First-principles data

We ran r²SCAN+rVV10 on the reaction Al-O + H2O → Al-OH + H-O of one molecule with one Al-O bond in HfAl₂O₅ (amorphous) (at one 1.73 Å bond picked for a low transition state and for a low product, with the attacked Al bonded to 4 O, and the leaving O to 3 Al at angles of 116° and 125° to the bond, with the molecule beside it, before it reacts) (remark: a learned potential made the glass) and found that its interatomic distance from the attacked Al center to the leaving-group O is 1.79 Å, its internuclear distance r between the attacked aluminum and the oxygen of the attacking molecule is 1.88 Å, its r(O_mol···H_transferred) is 0.98 Å and its O(leaving)–H(transferred) distance is 1.99 Å.
When the reaction Al-O + H2 → Al-H + H-O of one molecule with one Al-O bond in amorphous Al2O3 (at one 1.72 Å bond picked for a low transition state, with the attacked Al bonded to 4 O, and the leaving O to 3 Al at angles of 127° and 148° to the bond, with the molecule beside it, before it reacts) is calculated with r²SCAN+rVV10 (remark: a learned potential made the glass; other bonds change too), the interatomic distance from the attacked Al center to the leaving-group O is 1.66 Å, the internuclear distance r between the target aluminum and the molecule's hydrogen atom that attacks it is 3.18 Å, the attacking hydrogen–transferred hydrogen separation is 0.76 Å and the O(leaving)–H(transferred) distance is 2.25 Å.